Formula  Space group  Case  Functional  Result
tetragonal Ti2N  P42/mnm  Ni_{i} diffusion  r²SCAN  Ni magnetic moment in the lowest-energy configuration 0.0 μ_B; ΔV_rel (ground state) 9.4 Å3; nearest nickel-titanium separation in the lowest-energy state 2.19 Å; nearest nickel-nitrogen separation in the lowest-energy state 2.64 Å
cubic Rh  Fm-3m  nickel impurity atom on the (111) facet, Ni substituting for an edge Rh atom of the close-packed B-type step (triangular microfacet) on unreconstructed vicinal (332), terrace width 12.3 Å, one Ni per 8.0 Å of step  GGA-PBEsol  μ(Ni) 0.0 μ_B
cubic Cu  Fm-3m  Ni_Cu-O_i pair, 108-site cell, d_pair = 1.87 Å, 4 host neighbors in common, CN(O–Cu) = 5  r²SCAN  μ(Ni) 0.36 μ_B; μ(O) 0.03 μ_B